[r2SCAN] RhInSn [F-43m]: E_form = -0.41 eV/atom
[r2SCAN+rVV10] CaI2 [Pnnm]: E_form = -1.81 eV/atom [experiment: CaI2 (P-3m1): formation enthalpy -535.9 kJ/mol (298 K)]
[r2SCAN] ZrPS [P4/nmm], without spin polarization: E_form = -1.41 eV/atom
[HSEsol] Cs2NaSbCl6 double perovskite: E_form = -1.67 eV/atom
[r2SCAN+rVV10] B2O3 [P2_1/m]: E_form = -2.53 eV/atom [experiment: B2O3 (phase not stated): formation enthalpy -1273 kJ/mol (298 K)]
[r2SCAN] SnRuSe [Pmn21]: E_form = -0.33 eV/atom
[r2SCAN] CaAlBO4 [I-4]: E_form = -2.98 eV/atom
[r2SCAN] laflammeite (Pd3Pb2S2): E_form = -0.48 eV/atom
[r2SCAN] Na2SrCdSb2 [Pmc2_1]: E_form = -0.72 eV/atom
[r2SCAN] RhRu(PO4)2 [C2/m]: E_form = -1.72 eV/atom
[r2SCAN] CoFeF7 [Imma]: E_form = -2.16 eV/atom
[r2SCAN] Gd3ZnGa2Al3 [P-62m]: E_form = -0.58 eV/atom
[r2SCAN+rVV10] RbAuI2 [C2/m]: E_form = -0.82 eV/atom
[PBEsol] Hf2Re3Ir [P6_3/mmc]: E_form = -0.48 eV/atom
[r2SCAN] HgBF4 [C2]: E_form = -2.51 eV/atom
[r2SCAN] OsP3 [P-1]: E_form = -0.54 eV/atom
[r2SCAN] SrLaRu4As4 [Cmmm]: E_form = -0.81 eV/atom
[r2SCAN] La5As3Te [P6_3/mcm]: E_form = -1.40 eV/atom
[r2SCAN] KN3 [R-3m]: E_form = -0.17 eV/atom [experiment: KN3 (I4/mcm): formation enthalpy -0.33 kcal/mol]
[r2SCAN+U] MnF3 [Cmcm]: E_form = -2.69 eV/atom [experiment: MnF3 (C2/c): formation enthalpy -256 kcal/mol (298 K, mass spectrometry and calorimetry)]
[r2SCAN] LiSrAgC4 [P1]: E_form = 0.21 eV/atom
[r2SCAN+U] Ba3Ti2Tc2O11 [P2/m]: E_form = -2.85 eV/atom
[r2SCAN] V4AsCl5 [C2/m]: E_form = -1.29 eV/atom
[r2SCAN+rVV10] CH4O3Se [P-1]: E_form = -0.58 eV/atom